DFT results

the complexation reaction [In(C2H8N2)(H2O)4]³⁺ + C2H8N2 = [In(C2H8N2)2(H2O)2]³⁺ + 2 H2O in water (ligand, in any protonation state: ethylenediamine) was studied in ωB97M-V/SMD//B3LYP-D4 with no outer waters (remark: this method missed its lab check; the method's mean absolute error on like measurements is 8.1 log units), where its log10 of the complex formation constant at 25 °C equals 15.1 and its standard Gibbs energy of reaction (Δ_rG°) at 25 °C equals -86.2 kJ mol⁻¹.

the solution-phase equilibrium C4H4O6²⁻ + [Ba(H2O)9]²⁺ ⇌ [Ba(C4H4O6)(H2O)7]⁰ + 2 H2O (solvent: water) (ligand, in any protonation state: L-tartrate) was studied in r2SCAN-D4/SMD//B3LYP-D4 with no outer waters (remark: the same calculation in ωB97M-V/SMD missed its lab check; the method's mean absolute error on like measurements is 8.8 log units), where its log10 of the complex formation constant at 25 °C equals 2.5.

Within PBE0-D3(BJ)/SMD//B3LYP-D4 with no outer waters, complex formation in water (C5H7O2⁻ + [Al(H2O)6]³⁺ ⇌ [Al(C5H7O2)(H2O)4]²⁺ + 2 H2O) (ligand, in any protonation state: acetylacetonate) (remark: the same calculation in ωB97M-V/SMD missed its lab check; the method's mean absolute error on like measurements is 8.8 log units) is found to have a log10 of the complex formation constant at 25 °C of 24.5.

the aqueous equilibrium [HfCl5(H2O)]⁻ + Cl⁻ ⇌ [HfCl6]²⁻ + H2O was studied in ωB97M-V/SMD//B3LYP-D4 with 12 explicit outer waters (remark: this method missed its lab check; the method's mean absolute error on like measurements is 1.8 log units), where its log10 of the complex formation constant at 25 °C equals -6.3 and its standard Gibbs energy of reaction (Δ_rG°) at 25 °C equals 35.8 kJ mol⁻¹.

the solution-phase equilibrium C2O4²⁻ + [Zn(H2O)6]²⁺ ⇌ [Zn(C2O4)(H2O)4]⁰ + 2 H2O (solvent: water) (ligand, in any protonation state: oxalate) was studied in LC-ωPBE-D3(BJ)/SMD//B3LYP-D4 with no outer waters (remark: the same calculation in ωB97M-V/SMD missed its lab check; the method's mean absolute error on like measurements is 8.8 log units), where its log10 of the complex formation constant at 25 °C equals 13.7.

Within r2SCAN-D4/SMD//B3LYP-D4 with no outer waters, the aqueous complexation reaction [In(H2O)6]³⁺ + H2PO4⁻ = [In(H2PO4)(H2O)5]²⁺ + H2O (ligand, in any protonation state: phosphate) (remark: the same calculation in ωB97M-V/SMD missed its lab check; the method's mean absolute error on like measurements is 8.8 log units) is found to have a log10 of the complex formation constant at 25 °C of 10.0.

the aqueous complexation reaction [Ru(H2O)6]³⁺ + HO2⁻ = [Ru(HO2)(H2O)5]²⁺ + H2O (ligand, in any protonation state: peroxide) was studied in PBE0-D3(BJ)/SMD//B3LYP-D4 with no outer waters (remark: the same calculation in ωB97M-V/SMD missed its lab check; the method's mean absolute error on like measurements is 8.8 log units), where its log10 of the complex formation constant at 25 °C equals 31.1.

the aqueous-phase ligand substitution [Ce(C2H4NO2)(H2O)7]²⁺ + C2H4NO2⁻ → [Ce(C2H4NO2)2(H2O)5]⁺ + 2 H2O (ligand, in any protonation state: glycinate) was studied in r2SCAN-D4/SMD//B3LYP-D4 with 12 explicit outer waters (remark: the same calculation in ωB97M-V/SMD missed its lab check; the method's mean absolute error on like measurements is 1.9 log units; Ce's f orbital was held fixed, which can move it by several kJ/mol), where its log10 of the complex formation constant at 25 °C equals 1.2.

Within r2SCAN-D4/SMD//B3LYP-D4 with 12 explicit outer waters, the aqueous equilibrium [Cu(C3H4N2)(H2O)3]⁺ + C3H4N2 ⇌ [Cu(C3H4N2)2]⁺ + 3 H2O (ligand, in any protonation state: pyrazole) (remark: the same calculation in ωB97M-V/SMD missed its lab check; the method's mean absolute error on like measurements is 1.9 log units) is found to have a log10 of the complex formation constant at 25 °C of 1.7.

the complexation reaction [Bi(H2O)8]³⁺ + C2H7NO = [Bi(C2H8NO)(OH)(H2O)5]³⁺ + 2 H2O in water (ligand, in any protonation state: ethanolamine) was studied in ωB97M-V/SMD//B3LYP-D4 with no outer waters (remark: this method missed its lab check; the method's mean absolute error on like measurements is 8.1 log units), where its log10 of the complex formation constant at 25 °C equals 6.6 and its standard Gibbs energy of reaction (Δ_rG°) at 25 °C equals -37.8 kJ mol⁻¹.

Within ωB97M-V/SMD//B3LYP-D4 with 12 explicit outer waters, the aqueous equilibrium [Cu(H2O)4]⁺ + C3H4N2 ⇌ [Cu(C3H4N2)(H2O)3]⁺ + H2O (ligand, in any protonation state: pyrazole) (remark: this method missed its lab check; the method's mean absolute error on like measurements is 1.8 log units) is found to have a log10 of the complex formation constant at 25 °C of 6.8 and a standard Gibbs energy of reaction (Δ_rG°) at 25 °C of -38.7 kJ mol⁻¹.

Within PBE0-D3(BJ)/SMD//B3LYP-D4 with no outer waters, the aqueous equilibrium [Cd(HO2)2(H2O)4] + HO2⁻ ⇌ [Cd(HO2)3(H2O)2]⁻ + 2 H2O (ligand, in any protonation state: peroxide) (remark: the same calculation in ωB97M-V/SMD missed its lab check; the method's mean absolute error on like measurements is 8.8 log units) is found to have a log10 of the complex formation constant at 25 °C of 7.9.

the solution-phase equilibrium C3H5NO2S²⁻ + [Zn(H2O)6]²⁺ ⇌ [Zn(C3H5NO2S)(H2O)2]⁰ + 4 H2O (solvent: water) (ligand, in any protonation state: L-cysteinate) was studied in PBE0-D3(BJ)/SMD//B3LYP-D4 with 12 explicit outer waters (remark: the same calculation in ωB97M-V/SMD missed its lab check; the method's mean absolute error on like measurements is 2.2 log units), where its log10 of the complex formation constant at 25 °C equals 16.3.

Within ωB97M-V/C-PCM//B3LYP-D4 with no outer waters, the binding of HO2⁻ to [Mn(HO2)2(H2O)4] in water to give [Mn(HO2)3(H2O)3]⁻ and H2O (ligand, in any protonation state: peroxide) (remark: the same calculation in ωB97M-V/SMD missed its lab check) is found to have a log10 of the complex formation constant at 25 °C of 8.7.

complex formation in water (C5H7O2⁻ + [Ru(H2O)6]³⁺ ⇌ [Ru(C5H7O2)(H2O)4]²⁺ + 2 H2O) (ligand, in any protonation state: acetylacetonate) was studied in r2SCAN-D4/SMD//B3LYP-D4 with no outer waters (remark: the same calculation in ωB97M-V/SMD missed its lab check; the method's mean absolute error on like measurements is 8.8 log units), where its log10 of the complex formation constant at 25 °C equals 32.0.

the reaction [Ni(H2O)6]²⁺ + NCS⁻ ⇌ [Ni(NCS)(H2O)5]⁺ + H2O in aqueous solution (ligand, in any protonation state: thiocyanate) was studied in r2SCAN-D4/SMD//B3LYP-D4 with 12 explicit outer waters (remark: the same calculation in ωB97M-V/SMD missed its lab check; the method's mean absolute error on like measurements is 1.9 log units), where its log10 of the complex formation constant at 25 °C equals 4.5.

Within ωB97M-V/SMD//B3LYP-D4 with no outer waters, the formation of [Ru(C6H5N3)(H2O)5]³⁺ from [Ru(H2O)6]³⁺ and C6H5N3 in water with loss of H2O (ligand, in any protonation state: benzotriazole) (remark: this method missed its lab check; the method's mean absolute error on like measurements is 8.1 log units) is found to have a log10 of the complex formation constant at 25 °C of 6.7 and a standard Gibbs energy of reaction (Δ_rG°) at 25 °C of -38.4 kJ mol⁻¹.

Within LC-ωPBE-D3(BJ)/SMD//B3LYP-D4 with no outer waters, the formation of [Cr(C2H7NO)(H2O)5]³⁺ from [Cr(H2O)6]³⁺ and C2H7NO in water with loss of H2O (ligand, in any protonation state: ethanolamine) (remark: the same calculation in ωB97M-V/SMD missed its lab check; the method's mean absolute error on like measurements is 8.8 log units) is found to have a log10 of the complex formation constant at 25 °C of 11.7.

[ScF2(H2O)4]⁺(aq) + F⁻(aq) ⇌ [ScF3(H2O)3](aq) + H2O was studied in PBE0-D3(BJ)/SMD//B3LYP-D4 with 12 explicit outer waters (remark: the same calculation in ωB97M-V/SMD missed its lab check; the method's mean absolute error on like measurements is 2.2 log units), where its log10 of the complex formation constant at 25 °C equals 0.7.

Within ωB97M-V/C-PCM//B3LYP-D4 with no outer waters, the aqueous complexation reaction [Ru(H2O)6]³⁺ + HS⁻ = [Ru(HS)(H2O)5]²⁺ + H2O (ligand, in any protonation state: sulfide) (remark: the same calculation in ωB97M-V/SMD missed its lab check) is found to have a log10 of the complex formation constant at 25 °C of 30.7.

aqueous complex formation ([Ba(H2O)9]^2+ + C6H4O2^2- = [Ba(C6H4O2)(H2O)8] + H2O) (ligand, in any protonation state: catecholate) was studied in PBE0-D3(BJ)/SMD//B3LYP-D4 with no outer waters (remark: the same calculation in ωB97M-V/SMD missed its lab check; the method's mean absolute error on like measurements is 8.8 log units), where its log10 of the complex formation constant at 25 °C equals 12.1.

CH4N2O binding to [Zn(H2O)6]²⁺ in water (giving [Zn(CH4N2O)(H2O)5]²⁺ + H2O) (ligand, in any protonation state: urea) was studied in ωB97M-V/SMD//B3LYP-D4 with no outer waters (remark: this method missed its lab check; the method's mean absolute error on like measurements is 8.1 log units), where its log10 of the complex formation constant at 25 °C equals 0.4 and its standard Gibbs energy of reaction (Δ_rG°) at 25 °C equals -2.5 kJ mol⁻¹.

Within r2SCAN-D4/SMD//B3LYP-D4 with no outer waters, the reaction of the [Cu(H2O)4]⁺ cation with the C3H5NO2S²⁻ dianion in water to produce [Cu(C3H5NO2S)(H2O)]⁻ plus 3 H2O (ligand, in any protonation state: L-cysteinate) (remark: the same calculation in ωB97M-V/SMD missed its lab check; the method's mean absolute error on like measurements is 8.8 log units) is found to have a log10 of the complex formation constant at 25 °C of 26.5.

Within r2SCAN-D4/SMD//B3LYP-D4 with no outer waters, the aqueous equilibrium [Co(H2O)6]²⁺ + NO2⁻ ⇌ [Co(NO2)(H2O)4]⁺ + 2 H2O (ligand, in any protonation state: nitrite) (remark: the same calculation in ωB97M-V/SMD missed its lab check; the method's mean absolute error on like measurements is 8.8 log units) is found to have a log10 of the complex formation constant at 25 °C of 5.6.

Within ωB97M-V/C-PCM//B3LYP-D4 with no outer waters, the reaction [Rh(H2O)6]³⁺ + Cl⁻ ⇌ [RhCl(H2O)5]²⁺ + H2O in aqueous solution (remark: the same calculation in ωB97M-V/SMD missed its lab check) is found to have a log10 of the complex formation constant at 25 °C of 19.9.

Within DLPNO-CCSD(T)/CBS//B3LYP-D4 plus ωB97M-V/SMD solvation with no outer waters, the aqueous equilibrium [Co(H2O)6]³⁺ + C2O4²⁻ ⇌ [Co(C2O4)(H2O)4]⁺ + 2 H2O (ligand, in any protonation state: oxalate) (remark: the same calculation in ωB97M-V/SMD missed its lab check; the method's mean absolute error on like measurements is 9.5 log units; a large T1 diagnostic) is found to have a log10 of the complex formation constant at 25 °C of 36.3.

N2H4 binding to [Co(H2O)6]²⁺ in water (giving [Co(N2H4)(H2O)5]²⁺ + H2O) (ligand, in any protonation state: hydrazine) was studied in ωB97M-V/SMD//B3LYP-D4 with no outer waters (remark: this method missed its lab check; the method's mean absolute error on like measurements is 8.1 log units), where its log10 of the complex formation constant at 25 °C equals 4.5 and its standard Gibbs energy of reaction (Δ_rG°) at 25 °C equals -25.5 kJ mol⁻¹.

the aqueous complexation reaction [Ga(H2O)6]³⁺ + HO2⁻ = [Ga(HO2)(H2O)5]²⁺ + H2O (ligand, in any protonation state: peroxide) was studied in DLPNO-CCSD(T)/CBS//B3LYP-D4 plus ωB97M-V/SMD solvation with no outer waters (remark: the same calculation in ωB97M-V/SMD missed its lab check; the method's mean absolute error on like measurements is 9.5 log units), where its log10 of the complex formation constant at 25 °C equals 22.4.

the aqueous equilibrium [Mn(H2O)6]²⁺ + C2H3O2⁻ ⇌ [Mn(C2H3O2)(H2O)4]⁺ + 2 H2O (ligand, in any protonation state: acetate) was studied in r2SCAN-D4/SMD//B3LYP-D4 with 12 explicit outer waters (remark: the same calculation in ωB97M-V/SMD missed its lab check; the method's mean absolute error on like measurements is 1.9 log units; a structure keeps a stray imaginary mode), where its log10 of the complex formation constant at 25 °C equals 1.0.

Within ωB97M-V/C-PCM//B3LYP-D4 with no outer waters, the aqueous equilibrium [Hg(H2O)6]²⁺ + C3H4N2 ⇌ [Hg(C3H4N2)(H2O)5]²⁺ + H2O (ligand, in any protonation state: pyrazole) (remark: the same calculation in ωB97M-V/SMD missed its lab check) is found to have a log10 of the complex formation constant at 25 °C of 6.6.

Within r2SCAN-D4/SMD//B3LYP-D4 with no outer waters, the reaction [Mg(H2O)6]²⁺ + C2H3O2⁻ ⇌ [Mg(C2H3O2)(H2O)5]⁺ + H2O in aqueous solution (ligand, in any protonation state: acetate) (remark: the same calculation in ωB97M-V/SMD missed its lab check; the method's mean absolute error on like measurements is 8.8 log units) is found to have a log10 of the complex formation constant at 25 °C of 6.8.

Within ωB97M-V/C-PCM//B3LYP-D4 with no outer waters, the aqueous equilibrium [Fe(H2O)6]²⁺ + C2H4NO2⁻ ⇌ [Fe(C2H4NO2)(H2O)4]⁺ + 2 H2O (ligand, in any protonation state: glycinate) (remark: the same calculation in ωB97M-V/SMD missed its lab check) is found to have a log10 of the complex formation constant at 25 °C of 16.4.